Simulation summary

We ran RPBE on a near-interfacial regular Zn-O bond in model 2 of the amorphous SiO2/InGaZnO4 stack, both layers being amorphous (0.1 Å into the amorphous SiO2 from interface 1, total charge 0, reaction: Zn-O + H2O → Zn-OH + H-O) (remark: one path at one site in one model; no saddle lies above both ends; not checked against measurements) and found that its energy of the transition state relative to the neutral site alone and H2O in the gas is 1.30 eV.

We ran rev-vdW-DF2 on an ordered monolayer of the thiol C6H6S (R-SH → RS* + H*, R = phenyl, H* on a surface anion) on bare monoclinic WO3(001) (remark: not checked against measurements; a small difference, which magnifies errors; at one density or more, protons moved, so the layer isn't quite the equation's product) and found that its reaction energy per added molecule (on going from 1.84 to 3.69 per nm², negative if favourable) is -1.2 eV.

When interstitial Si in α-quartz SiO2 in P3221 (charge +3, spin 1/2, about C1 symmetry, nucleus: O with 3 Si at 1.72 to 1.78 Å, 1.78 Å from the atom with the most spin) is calculated with PBEsol on HSE06 geometries (remark: this charge is never the stable one), the isotropic ¹⁷O hyperfine coupling a is -59.8 MHz, the axial ¹⁷O hyperfine coupling b (A∥ = a + 2b) is -7.89 MHz, the quadrupole coupling eQVzz/h of ¹⁷O is 5.71 MHz and the net spin on the atom (in its Voronoi cell) is 0.055 electrons.

We ran a collision-limit estimate on ωB97M-V//PBE0-D3(BJ) on the gas-phase reaction Y(NHMe)3 → Y(NHMe)2 + NHMe (remark: not checked against measurements) and found that its log10 of an upper bound on the high-pressure rate constant in s⁻¹ (200 °C) is -22.4, its log10 of an upper bound on the high-pressure rate constant in s⁻¹ (300 °C) is -15.2 and its log10 of an upper bound on the high-pressure rate constant in s⁻¹ (400 °C) is -10.1.

We ran transition-state theory on optB88-vdW//r2SCAN+rVV10 on the reaction AlMe3 → C3H8Al* + H* (by C-H scission; AlMe3 = trimethylaluminium) on pristine Mo(110) (1.12 nm² surface unit cell, gas-phase pressure of 10 Pa) (remark: r2SCAN+rVV10 missed its lab check on sticking probabilities; a lower path may exist; a lower, reacted state exists; with estimated vibrations) and found that its Arrhenius activation energy of the reaction from the adsorbed state (250 °C) is 0.51 eV, its log10 of the rate constant of the reaction from the adsorbed state in s⁻¹ (250 °C) is 8.7, its log10 of the reverse rate constant in s⁻¹ (250 °C) is -0.8 and its log10 of the reaction probability per collision (250 °C) is 0.0.

When the band of the O-H stretch of hydrogen-bonded OH bonded to two Hf (the higher in wavenumber of 2 such; one mode per cell) on amorphous HfO2 with 6.7 OH per nm² (1.2 nm² cell) is calculated with r2SCAN+rVV10 (remark: not checked against measurements; one small patch, and a learned potential made the glass), the infrared intensity (per cell, field normal to the surface) is 10 km/mol.

We ran transition-state theory on rev-vdW-DF2//r2SCAN+rVV10 on the reaction SiMe3(NHSiMe3) → C6H18NSi2* + H* (by C-H scission, with the H going to the surface's N; SiMe3(NHSiMe3) = hexamethyldisilazane) on bare TiN(100) (1.16 nm² cell, gas at 10 Pa) (remark: this method missed its lab check on sticking probabilities; with estimated vibrations) and found that its log10 of the rate constant of the reaction from the adsorbed state in s⁻¹ (250 °C) is 1.7.

We ran PBEsol (partly with r2SCAN force constants) + T-matrix and Boltzmann transport on the W_Si defect in 3C-carborundum (defect charge +2, concentration 1e20 cm⁻³, carrier-phonon scattering not included) (remark: the same calculation in r2SCAN missed its lab check on dopants that give free carriers; the defect's scattering is probably a little low; from a small supercell, whose images affect the defect strongly) and found that its mean phonon-defect scattering rate from the force-constant change alone (2 THz) is 0.19 ns⁻¹, its mean phonon-defect scattering rate from the force-constant change alone (3 THz) is 0.99 ns⁻¹, its mean phonon-defect scattering rate from the force-constant change alone (4 THz) is 3.2 ns⁻¹, its mean phonon-defect scattering rate from the force-constant change alone (6 THz) is 16 ns⁻¹, its mean phonon-defect scattering rate from the force-constant change alone (8 THz) is 50 ns⁻¹ and its mean phonon-defect scattering rate from the force-constant change alone (12 THz) is 50 ns⁻¹.

When the Li_Ir defect in face-centered cubic iridium is calculated with DFT (PBEsol) (remark: this method missed its lab check), the change in formation energy at a hydrostatic volume change of -1.5% is -103 meV, the change in formation energy at a hydrostatic volume change of +1.5% is 86 meV, the change in formation energy at -2% biaxial strain in the (111) plane is -258 meV, the change in formation energy at +2% biaxial strain in the (111) plane is 126 meV, the change in formation energy at -1% strain under uniaxial stress along [100] is -33 meV and the change in formation energy at +1% strain under uniaxial stress along [100] is 22 meV.

We ran r2SCAN+rVV10 on the reaction Cl(g) → Cl(surface) on copper (111) surface, bare before adsorption, with 9.1 × 10¹⁴ Cl atoms/cm² adsorbed (cell area 0.66 nm²) (remark: this method missed its lab check) and found that its mean reaction energy (from zero up to this coverage) is -3.24 eV.

We ran r2SCAN-D4//ωB97X-D3(BJ) on the reaction Fe(CO)(NO)(g) + e⁻ → Fe(NO)(g) + CO⁺(g) + 2e⁻ (remark: not checked against measurements; a ground state's spin is unsure) and found that its thermochemical threshold energy at 0 K is 15.86 eV.

When the reaction CH3CH2CH2CH2* → CH3CH2CH2CH* + H* on Al-terminated Al3Ti(110) is calculated with harmonic transition-state theory on rev-vdW-DF2 (remark: this method missed its lab check on barriers), the log10 of the forward rate constant in s⁻¹ (200 °C) is 3.3, the log10 of the forward rate constant in s⁻¹ (300 °C) is 4.9, the log10 of the forward rate constant in s⁻¹ (400 °C) is 6.1 and the log10 of the backward rate constant in s⁻¹ (300 °C, per site at unit coverages) is 6.4.

When heavily P-doped 4H-SiC (P6_3mc) with 2.08% substitution on the Si sublattice (1.0×10²¹ cm⁻³) (periodically repeated neutral dopants, k site coordinated by 4 C, r2SCAN lattice constants of the pristine host, site symmetry 3m, no SOC) is calculated with TASK on r2SCAN geometries (remark: not checked against measurements; another form is close in energy, and other methods may prefer it), the band velocity relative to the undoped band's (corrected for the array's band folding, at the Fermi surface) is 0.98, the spectral weight kept by the unfolded band (at the Fermi surface) is 96 %, the share of the band on P (at the Fermi surface) is 4.1 % and the share of the band on the replaced atom before doping (at the Fermi surface) is 1.2 %.

When an F atom (bonded to Zn and In of the surface) of reacted NF3 (split into NO (with O from the slab, on O), F (on In and Zn) and 2 × F (on Ga)) on bare amorphous InGaZnO4 (coverage 0.86 per nm²) is calculated with r2SCAN ΔSCF on r2SCAN+rVV10 geometries (remark: not checked against measurements; one small patch, and a learned potential made the glass; other products may be lower), the core-level F 1s binding-energy shift (relative to F bonded to N in gaseous NF3) is -3.92 eV, the initial-state part of the F 1s shift (relative to F bonded to N in gaseous NF3) is -1.90 eV and the final-state (screening) part of the F 1s shift (relative to F bonded to N in gaseous NF3) is -2.02 eV.

We ran DFT (r2SCAN) on Ni interstitial migration in cubic CoSi2 (cobalt disilicide) in Fm-3m (remark: not checked against measurements) and found that its migration barrier (in all three dimensions) is 3.00 eV and its solution energy at the highest saddle (against bulk Ni) is 2.14 eV.

We ran r2SCAN on HSE06 geometries on the Cu_Ti defect in anatase titania in I4_1/amd (charge 0, spin 3/2, about C2v symmetry, nucleus: O with 2 Ti at 1.88 to 1.96 Å and 1 Cu at 1.96 Å, 1.96 Å from the atom with the most spin, mean of 2 alike) (remark: a lower, rearranged state exists; in a test radical the isotropic part was over 25% off the all-electron value) and found that its isotropic ¹⁷O hyperfine coupling a is -24.0 MHz and its axial ¹⁷O hyperfine coupling b (A∥ = a + 2b) is -7.47 MHz.